{"formula": "B2 ruthenium aluminide", "case": "(110) plane strained biaxially by -0.75%", "xc": "PET-MAD-S 1.6 (machine-learned potential)", "lowest Γ-point phonon frequency excluding acoustic modes (imaginary reported as negative) [cm-1]": 318.9}
{"formula": "IrGaS", "sg": "Pmn21", "xc": "PBEsol", "lowest Γ-point phonon frequency excluding acoustic modes (imaginary reported as negative) [cm-1]": 95.66}
{"formula": "ThOHI", "sg": "R-3m", "xc": "LDA", "lowest Γ-point phonon frequency excluding acoustic modes (imaginary reported as negative) [cm-1]": 51.02}
{"formula": "Ca3AlN3", "sg": "P4/mmm, no. 123", "case": "+1% axial strain in the [001] direction", "xc": "r²SCAN", "lowest Γ-point phonon frequency excluding acoustic modes (imaginary reported as negative) [cm-1]": 119.9}
{"formula": "PdSiS4", "sg": "C2/m, no. 12", "xc": "r2SCAN+D3(BJ)", "lowest Γ-point phonon frequency excluding acoustic modes (imaginary reported as negative) [cm-1]": 172.1}
{"formula": "SrLaFe", "sg": "Cmcm", "xc": "PBEsol", "lowest Γ-point phonon frequency excluding acoustic modes (imaginary reported as negative) [cm-1]": 44.01}
{"formula": "InCl (indium(I) chloride)", "sg": "Cmcm, no. 63", "case": "(001) plane strained biaxially by +0.75%", "xc": "r²SCAN", "lowest Γ-point phonon frequency excluding acoustic modes (imaginary reported as negative) [cm-1]": 21.20, "orientationally averaged electronic relative permittivity εr,∞": 5.795, "static refractive index n(0) averaged over directions": 2.407}
{"formula": "Ti2Pt2Au2InAl", "sg": "P-4m2, no. 115", "case": "at the lattice parameters of Ti2Pt2Cu2InAl", "xc": "MACE-MPA-0 (machine-learned potential)", "lowest Γ-point phonon frequency excluding acoustic modes (imaginary reported as negative) [cm-1]": 27.40}